Relaxed structures from a DFT study of Re on Al's site in Al2O3 (R-3c)

They can include metastable forms, forms that only their symmetry keeps from distorting, and reference structures, such as a clean host or a free molecule. Many lattices were held, and may come from another functional. Learned potentials proposed many of the starting structures, and made any amorphous part.

A supercell with the defect (75 Al, 114 O and 1 Re atoms, charge -2), relaxed in r2SCAN:
190
Lattice="4.7596 10.9917 -4.3321 7.1393 -9.6178 -4.3321 -11.8989 -1.374 -4.3321" pbc="T T T"
Al -0.004 -0.004 -11.094
Al -0.008 -2.755 -10.592
Al -2.369 1.37 -10.592
Al 2.385 1.373 -10.596
O -3.124 -5.399 -9.758
O -0.912 -4.177 -9.823
O -3.107 -2.873 -9.801
O -0.716 -1.254 -9.801
O -3.314 0.006 -9.801
O 1.48 -0.006 -9.759
O -0.684 1.298 -9.824
O 1.659 2.853 -9.751
O 1.645 -2.861 -9.748
O 4.03 -1.261 -9.746
O 6.215 0.004 -9.749
O 4.03 1.265 -9.749
O -3.104 2.855 -9.748
O -0.921 4.125 -9.748
O -3.12 5.37 -9.739
Al -4.769 -5.496 -8.895
Al 0.002 -5.493 -8.91
Al -2.379 -1.373 -8.891
Al 2.386 -1.383 -8.895
Al 7.139 -1.375 -8.911
Al -0.002 2.747 -8.91
Al -4.754 2.757 -8.894
Al 4.757 2.753 -8.908
Al -2.394 6.857 -8.903
Al -2.394 -4.17 -8.469
Al -4.793 0.037 -8.47
Al 0.05 0.011 -8.47
Al 9.52 0 -8.45
Al -4.757 -8.245 -8.423
Al 2.365 -4.119 -8.408
Al 4.76 0.003 -8.423
Al -2.374 4.107 -8.408
Al 2.376 4.122 -8.427
Al -4.757 8.245 -8.423
O -1.537 -2.785 -7.799
O -4.023 -1.397 -7.8
O -1.577 0.061 -7.8
O -3.825 -9.622 -7.597
O -1.648 -8.359 -7.584
O -6.412 -8.35 -7.591
O -4.031 -6.766 -7.581
O 0.729 -6.758 -7.581
O -6.219 -5.502 -7.585
O -1.462 -5.526 -7.6
O 3.299 -5.479 -7.562
O -4.03 -4.246 -7.585
O 0.73 -4.237 -7.575
O 5.491 -4.228 -7.577
O -6.414 -2.635 -7.575
O 3.117 -2.635 -7.585
O 7.865 -2.641 -7.596
O 0.935 -1.368 -7.585
O 5.679 -1.378 -7.591
O 10.444 -1.376 -7.608
O -6.433 -0.092 -7.6
O 3.117 -0.109 -7.58
O 7.866 -0.112 -7.608
O -4.041 1.492 -7.585
O 0.758 1.496 -7.601
O 5.487 1.499 -7.597
O 10.249 1.489 -7.608
O -6.223 2.754 -7.581
O -1.454 2.75 -7.574
O 3.304 2.752 -7.584
O 8.06 2.754 -7.596
O -4.035 4.016 -7.585
O 0.729 4.01 -7.581
O 5.487 4.019 -7.578
O -6.404 5.607 -7.592
O -1.663 5.596 -7.563
O 3.112 5.598 -7.579
O -3.842 6.869 -7.577
O -6.404 8.131 -7.596
O -1.657 8.126 -7.57
O -4.022 9.727 -7.579
O 0.907 6.838 -7.522
Al 9.519 -2.742 -6.761
Al 7.145 1.372 -6.761
Al -7.133 -6.871 -6.731
Al -2.381 -6.872 -6.737
Al 2.372 -6.855 -6.725
Al -4.668 -2.693 -6.726
Al -0.091 -2.696 -6.726
Al 4.759 -2.743 -6.731
Al -2.378 1.266 -6.726
Al -7.14 1.377 -6.737
Al 2.384 1.374 -6.737
Al -4.762 5.492 -6.731
Al -0.008 5.481 -6.726
Al 4.758 5.5 -6.738
Al -2.375 9.618 -6.738
Re -2.379 -1.373 -6.4
Al 2.384 -9.605 -6.261
Al 0.002 -5.476 -6.269
Al 4.762 -5.494 -6.255
Al -7.123 -1.385 -6.269
Al 7.138 -1.363 -6.26
Al -9.522 2.745 -6.264
Al -0.017 2.74 -6.269
Al 4.759 2.753 -6.264
Al -2.382 6.871 -6.255
Al 2.368 6.867 -6.261
Al 7.14 6.867 -6.255
Al -4.761 -5.471 -6.244
Al 2.36 -1.388 -6.244
Al -4.737 2.737 -6.244
O 6.359 0.132 -5.491
O 4.033 -9.727 -5.421
O 1.643 -8.13 -5.402
O 6.416 -8.131 -5.417
O -0.915 -6.868 -5.42
O 3.841 -6.859 -5.404
O -3.105 -5.632 -5.409
O 1.653 -5.612 -5.408
O 6.413 -5.607 -5.413
O -5.55 -4.047 -5.404
O -0.72 -4.023 -5.412
O 4.05 -4.013 -5.407
O 1.522 -2.783 -5.404
O -8.066 -2.747 -5.407
O 6.221 -2.742 -5.416
O -10.242 -1.48 -5.402
O -5.504 -1.486 -5.412
O 4.029 -1.486 -5.415
O -7.87 0.105 -5.42
O 1.671 0.127 -5.41
O -10.438 1.373 -5.418
O -5.705 1.383 -5.409
O -0.915 1.387 -5.412
O 3.84 1.384 -5.42
O -7.877 2.633 -5.419
O 1.647 2.641 -5.42
O -3.11 2.709 -5.403
O 6.405 2.658 -5.426
O -5.485 4.232 -5.416
O -0.725 4.238 -5.407
O 4.029 4.231 -5.417
O -3.308 5.513 -5.407
O 1.46 5.488 -5.402
O 6.217 5.494 -5.414
O -0.739 6.756 -5.405
O 4.029 6.754 -5.417
O 6.419 8.347 -5.405
O 1.649 8.356 -5.42
O 3.839 9.615 -5.421
O -3.421 -2.92 -5.307
O -0.519 -1.503 -5.308
O -3.198 0.302 -5.307
Al 4.76 -8.242 -4.579
Al -2.361 -4.127 -4.572
Al 2.4 -4.128 -4.571
Al -9.512 0 -4.576
Al -4.773 -0.013 -4.572
Al -0.004 0.018 -4.572
Al 4.762 -0.002 -4.578
Al -2.383 4.142 -4.571
Al 2.377 4.117 -4.576
Al 4.762 8.243 -4.579
Al 2.378 -6.869 -4.09
Al -4.764 -2.788 -4.081
Al 0.038 -2.732 -4.081
Al 4.77 -2.736 -4.076
Al -7.137 1.378 -4.096
Al -2.412 1.399 -4.081
Al 2.383 1.37 -4.096
Al 0.001 5.494 -4.09
Al 4.758 5.495 -4.091
O 3.105 2.859 -3.252
O 3.099 5.376 -3.265
O 3.113 -5.388 -3.245
O 0.932 -4.125 -3.238
O -1.641 -2.874 -3.24
O 3.125 -2.865 -3.23
O -4.047 -1.264 -3.24
O 0.765 -1.259 -3.189
O -6.226 0.003 -3.247
O -1.449 0.015 -3.24
O 3.303 0 -3.249
O -4.05 1.292 -3.188
O 0.737 1.27 -3.247
O -1.652 2.869 -3.237
O 0.917 4.117 -3.247
Al -2.379 -1.374 -2.45
Al 2.397 -1.374 -2.394
Al -0.002 2.744 -2.406
Al 0.009 -0.009 -1.929
